First-principles data

[ωB97X-D3(BJ)] gas-phase reaction MoO2Br2 + Si(OSiH3)3 → MoO2Br + SiBr(OSiH3)3, second reactant: a molecular model of an E′ centre, which is a threefold Si with an unpaired electron; surface modeled: silica: Hirshfeld atomic charge of molybdenum in product 1 = 0.83 e, newly formed Si–Br bond distance in product 2 = 2.22 Å, Mayer's bond order for the new silicon-bromine bond in the second-listed product = 1.08, Hirshfeld partial charge on Si at the reaction center of the second product = 0.55 e
[ωB97X-D3(BJ)] gas-phase oxygen atom transfer (OAT) reaction of MoOCl4 with CO forming MoCl4 and CO2: Hirshfeld atomic charge of molybdenum in product 1 = 0.61 e, newly formed C–O bond distance in product 2 = 1.16 Å, Mayer's bond order for the new carbon-oxygen bond in the second-listed product = 2.11, partial atomic charge of carbon in the second product (Hirshfeld method) = 0.35 e